Calculated properties

C on Si's site near the interface of SiO2 on the polar faces of 4H-SiC, 5.2 Å into the amorphous SiO2 from interface 2, the C face, (000-1), of 4H-SiC against SiO2, at a site bonded to 4 O
functional: HISS
remark: one site in one model; a metastable level in HSE06; not converged with the cell's size; the same calculation in HSE06 missed its lab check
transition level above valence band of 4H-SiC (-1/-2): 2.83 eV